Simulation summary

compound  space group  method  result
sulvanite-type copper tantalum selenide  -  DFT-r2SCAN  high-frequency relative permittivity 6.56; minimum optical phonon frequency at q = 0 75 1/cm; maximum vibrational wavenumber 284 1/cm
LiBa2AgH6  P4/mmm  a calculation of effective masses (r2SCAN on HSE06's structure, without spin-orbit coupling)  lowest hole effective mass in any crystal direction 0.18 m₀; effective hole mass m_h* along the direction of largest mass 0.50 m₀; VB1–VB2 splitting at the VBM 1.75 eV; minimum interband spacing to the next-higher band over near-edge electron states 0.02 eV; minimum splitting between the top two valence bands near the VBM 1.65 eV; r2SCAN mean effective mass m* of the heavier carrier type 0.54 m₀
SiOF2  P2_12_12_1  r2SCAN+rVV10  magnetic moment per atom 0.00 μB per atom
RbAlBr4  I4_1/a  DFT-r2SCAN  maximum zone-center phonon frequency without the nonanalytic correction 402 1/cm; wavenumber of the most intense Raman band in the 120–400 cm⁻¹ region 207 1/cm; Raman scattering efficiency of the strongest peak in the 120–400 cm⁻¹ range 97.8 10⁻⁹ per cm and steradian; Raman efficiency summed over all non-longitudinal modes between 120 and 400 cm⁻¹ 106.4 10⁻⁹ per cm and steradian; peak area of the strongest Raman mode in the 120–400 cm⁻¹ region normalized to the area of the entire spectrum 45 %
Li4Tl2BeCl12  P1  r2SCAN+rVV10  static ε_r 10.1
AcPdSn  Imm2  PBEsol, Reuss's bound at 300 K  PBEsol-calculated K_Reuss at room temperature 65.4 GPa
Sc3Ir3SnP2  P-6m2  DFT-r2SCAN  magnetic moment per atom 0.00 μB per atom
Cs2GeTeSe2  C2/m  r2SCAN+rVV10  pressure dependence of the mean index of refraction d⟨n⟩/dP 93.78 10⁻³ per GPa; stress-optical constant C_max 180 per TPa; maximum acousto-optic figure of merit M_2 for longitudinal waves 629.66 10⁻¹⁵ s³/kg; highest value of the Brillouin figure n⁷p²/(ρv) 1350.6 10⁻⁹ m² s/kg
LiInBi2  P4/mmm  r2SCAN+rVV10  average volume per atom 26.6 A^3/atom
YZr2N3  I4/mmm  DFT-PBEsol  phonon-limited electrical resistivity at room temperature in the lowest-resistivity direction 17.14 micro-ohm cm; ρ_max/ρ_min over crystal directions 1.13; resistivity of a square wire of width 8 nm at room temperature 28.1 micro-ohm cm
ordered Cd0.5Zn0.5S2C2N2  C2  DFT-r2SCAN  ρ_calc 2.32 g cm⁻³; crystal binding energy relative to isolated atoms 4.52 eV per atom
Sm3NbO7  Ama2  DFT-r2SCAN  d_h 25.5 pC/N; algebraically smallest principal piezoelectric strain constant under a polar-axis field -8.1 pC/N; highest piezoelectric charge constant in shear 34.2 pC/N; k²_max (thickness-shear mode) 15.5 %
PtPb2  Pa-3  PBEsol with the coupling to phonons  electronic specific heat coefficient γ 6.70 mJ/(mol K²)
Tl2SnSb2S6  P-3  DFT-HSE06  calculated direct gap E_g^dir 1.90 eV
GeBr2  Pnnm  r2SCAN, averaged at 300 K  average hole effective mass 0.57 m₀
NaLi2AlAs2  I-42d  DFT-r2SCAN  magnetic moment per atom 0.00 μB per atom